Computed values

When C7H11NO4 (space group No. 4) is calculated with r2SCAN+rVV10, the mean Bader basin volume (C) is 6.8 Å³, the mean Bader basin volume (H) is 5.0 Å³, the mean Bader basin volume (O) is 15.9 Å³ and the mean Bader basin volume (N) is 10.9 Å³. We ran DFT-r2SCAN on Ag2V3TeS6 (space group Amm2) and found that its mean Bader basin volume (Ag) is 20.2 Å³, its mean Bader basin volume (V) is 9.1 Å³, its mean Bader basin volume (Te) is 29.0 Å³ and its mean Bader basin volume (S) is 19.8 Å³. When Cs2Au2P2S6 (space group C2/m) is calculated with r2SCAN+rVV10, the mean Bader basin volume (Cs) is 35.4 Å³, the mean Bader basin volume (Au) is 29.3 Å³, the mean Bader basin volume (P) is 11.0 Å³ and the mean Bader basin volume (S) is 28.9 Å³. When MnPd3Pt12 (space group P4/mmm) is calculated with DFT-r2SCAN, the mean Bader basin volume (Mn) is 9.4 Å³, the mean Bader basin volume (Pd) is 13.5 Å³ and the mean Bader basin volume (Pt) is 16.0 Å³. We ran DFT-r2SCAN on TaRhSi (space group No. 62) and found that its mean Bader basin volume (Ta) is 13.8 Å³, its mean Bader basin volume (Rh) is 16.9 Å³ and its mean Bader basin volume (Si) is 12.7 Å³. When CeCdSn2 (space group P4/mmm) is calculated with DFT-r2SCAN, the mean Bader basin volume (Ce) is 22.1 Å³, the mean Bader basin volume (Cd) is 23.5 Å³ and the mean Bader basin volume (Sn) is 28.9 Å³. We ran DFT-r2SCAN on VNi2B4 (space group No. 71) and found that its mean Bader basin volume (V) is 7.8 Å³, its mean Bader basin volume (Ni) is 9.2 Å³ and its mean Bader basin volume (B) is 7.2 Å³. When WFeRhPt (space group No. 119) is calculated with DFT-r2SCAN, the mean Bader basin volume (W) is 13.7 Å³, the mean Bader basin volume (Fe) is 10.3 Å³, the mean Bader basin volume (Rh) is 15.0 Å³ and the mean Bader basin volume (Pt) is 17.4 Å³.